Formula	Case	Functional	Remark	Result
pristine amorphous Al₂O₃ surface	ligand transfer O* + MoF6 → O-MoF5* + F*, which hands F to a top Al atom (originally bonded to 3 O), 1.11 nm² supercell	r2SCAN+rVV10	one patch of a glass that a learned potential made	change in zero-point energy from the separated reactants to the transition state 0.04 eV; zero-point energy correction to the reaction energy, from separated reactants to product 0.03 eV
AlN(0001) with co-adsorbed H on surrounding sites	reaction H2(g) + C2H5* → H* + C2H6(g) (exchange with a surface group; the molecule's H atom bonds to the surface group's C atom, and the rest of the molecule stays on the surface) at a surface Al atom, fractional H surface coverage 0.75, Al-H at a neighbouring site, slab supercell with 1.00 nm² surface area per side	r2SCAN+rVV10	-	ZPE contribution to the saddle-point energy relative to the separated reactants 0.14 eV
ZrSiO₄ in non-crystalline form	reaction Si-O + NH3 → Si-NH2 + H-O of one molecule with one Si-O bond, representative scissile bond of 1.64 Å, attacked Si center 4-fold coordinated by O, departing O 2-fold by Si with a bond angle of 120°	r2SCAN+rVV10	a learned potential made the glass; other bonds change too; the highest of 2 saddles	ZPE correction to the barrier measured from the separated reactants (free gas and empty glass) 0.05 eV
Zn₂SiO₄ in non-crystalline form	reaction Zn-O + H2 → Zn-H + H-O of one molecule with one Zn-O bond, one 2.01 Å bond taken as a low-product site, its attacked Zn bound to 5 O and its leaving O bound to 1 Si and 2 Zn at 95° and 140° to the bond	r2SCAN+rVV10	a learned potential made the glass; other bonds change too; reducing the cations instead may be far more favourable	ZPE correction to the barrier measured from the separated reactants (free gas and empty glass) 0.11 eV; ΔZPE of reaction (vs. free molecule + bare glass) 0.22 eV